wurtzite gallium nitride (space group P63mc, No. 186), Cl_N center, q = +2, n_def = 1 × 10²⁰ cm⁻³, no scattering by free carriers / HSE06 (partly with r2SCAN force constants) + T-matrix and Boltzmann transport (remark: the same calculation in r2SCAN missed its lab check on dopants that give free carriers) / average defect scattering rate of 1 THz phonons from mass contrast alone 0.0040 ns⁻¹ / average defect scattering rate of 1.5 THz phonons from mass contrast alone 0.021 ns⁻¹ / average defect scattering rate of 2 THz phonons from mass contrast alone 0.066 ns⁻¹ / average defect scattering rate of 3 THz phonons from mass contrast alone 0.36 ns⁻¹ / average defect scattering rate of 4 THz phonons from mass contrast alone 1.5 ns⁻¹ / average defect scattering rate of 6 THz phonons from mass contrast alone 1.9 ns⁻¹
beta-silicon nitride, Cr_Si center, neutral charge state, spin moment 2 μ_B, defect density 1×10²⁰ cm⁻³ / PBEsol (partly with r2SCAN force constants) + T-matrix and Boltzmann transport (remark: the same calculation in r2SCAN missed its lab check; leaves out scattering by the defect's spin or reorientation; this method makes the pure crystal's conductivity far too high) / average defect scattering rate of 2 THz phonons from mass contrast alone 0.12 ns⁻¹ / average defect scattering rate of 3 THz phonons from mass contrast alone 0.84 ns⁻¹ / average defect scattering rate of 4 THz phonons from mass contrast alone 2.3 ns⁻¹ / average defect scattering rate of 6 THz phonons from mass contrast alone 23 ns⁻¹ / average defect scattering rate of 8 THz phonons from mass contrast alone 31 ns⁻¹ / average defect scattering rate of 12 THz phonons from mass contrast alone 29 ns⁻¹
4H-silicon carbide, B_C center, 4H, C(k) site, q = -1, defect concentration 1×10²⁰ cm⁻³, free-carrier scattering neglected / r2SCAN + T-matrix and Boltzmann transport (remark: this method missed its lab check on dopants that give free carriers; the change in the bonds probably reaches beyond the atoms calculated) / average defect scattering rate of 2 THz phonons from mass contrast alone 0.00013 ns⁻¹ / average defect scattering rate of 3 THz phonons from mass contrast alone 0.00065 ns⁻¹ / average defect scattering rate of 4 THz phonons from mass contrast alone 0.0021 ns⁻¹ / average defect scattering rate of 6 THz phonons from mass contrast alone 0.012 ns⁻¹ / average defect scattering rate of 8 THz phonons from mass contrast alone 0.047 ns⁻¹ / average defect scattering rate of 12 THz phonons from mass contrast alone 0.080 ns⁻¹
zinc blende GeSi, Al_Ge center, ordered approximant, net defect charge -1 e, 1×10²⁶ defects/m³, e-ph scattering omitted / r2SCAN + T-matrix and Boltzmann transport (remark: this method missed its lab check on dopants that give free carriers; the real, disordered material conducts heat much less well) / average defect scattering rate of 0.5 THz phonons from mass contrast alone 0.0038 ns⁻¹ / average defect scattering rate of 1 THz phonons from mass contrast alone 0.061 ns⁻¹ / average defect scattering rate of 1.5 THz phonons from mass contrast alone 0.32 ns⁻¹ / average defect scattering rate of 2 THz phonons from mass contrast alone 1.1 ns⁻¹ / average defect scattering rate of 3 THz phonons from mass contrast alone 11 ns⁻¹ / average defect scattering rate of 4 THz phonons from mass contrast alone 42 ns⁻¹
c-boron nitride, W_B center, 1 × 10^20 defects per cm^3, each with charge +1 and 2 unpaired electrons, no phonon scattering by free carriers / PBEsol (partly with r2SCAN force constants) + T-matrix and Boltzmann transport (remark: the same calculation in r2SCAN missed its lab check on dopants that give free carriers; leaves out scattering by the defect's spin or reorientation; from a small supercell, whose images affect the defect strongly) / average defect scattering rate of 3 THz phonons from mass contrast alone 10 ns⁻¹ / average defect scattering rate of 4 THz phonons from mass contrast alone 93 ns⁻¹ / average defect scattering rate of 6 THz phonons from mass contrast alone 480 ns⁻¹ / average defect scattering rate of 8 THz phonons from mass contrast alone 110 ns⁻¹ / average defect scattering rate of 12 THz phonons from mass contrast alone 54 ns⁻¹ / average defect scattering rate of 16 THz phonons from mass contrast alone 58 ns⁻¹
w-aluminum nitride, P_N center, 1 × 10²⁰ cm⁻³ defects in the +1 charge state, 1 unpaired electron each, excluding scattering by free carriers / PBEsol (partly with r2SCAN force constants) + T-matrix and Boltzmann transport (remark: the same calculation in r2SCAN missed its lab check on dopants that give free carriers; leaves out scattering by the defect's spin or reorientation; sensitive to a small gap between the defect's levels) / average defect scattering rate of 2 THz phonons from mass contrast alone 0.054 ns⁻¹ / average defect scattering rate of 3 THz phonons from mass contrast alone 0.30 ns⁻¹ / average defect scattering rate of 4 THz phonons from mass contrast alone 1.1 ns⁻¹ / average defect scattering rate of 6 THz phonons from mass contrast alone 9.8 ns⁻¹ / average defect scattering rate of 8 THz phonons from mass contrast alone 17 ns⁻¹ / average defect scattering rate of 12 THz phonons from mass contrast alone 13 ns⁻¹
ZnInGaO4 (space group R3m), Au on Ga's site, ordered model, neutral, 1e20 defects/cm³ / r2SCAN + T-matrix and Boltzmann transport (remark: this method missed its lab check; the real, disordered material conducts heat much less well) / average defect scattering rate of 0.5 THz phonons from mass contrast alone 0.020 ns⁻¹ / average defect scattering rate of 1 THz phonons from mass contrast alone 0.35 ns⁻¹ / average defect scattering rate of 1.5 THz phonons from mass contrast alone 2.3 ns⁻¹ / average defect scattering rate of 2 THz phonons from mass contrast alone 9.7 ns⁻¹ / average defect scattering rate of 3 THz phonons from mass contrast alone 20 ns⁻¹ / average defect scattering rate of 4 THz phonons from mass contrast alone 45 ns⁻¹
beta-gallium oxide, As_O center, 3-fold O site (bonded to 2 tetrahedral Ga), q = +1, without phonon–carrier scattering, defect density 1e20 cm⁻³ / PBEsol (partly with r2SCAN force constants) + T-matrix and Boltzmann transport (remark: the same calculation in r2SCAN missed its lab check on dopants that give free carriers; the longest shear waves are probably too slow) / average defect scattering rate of 1 THz phonons from mass contrast alone 0.066 ns⁻¹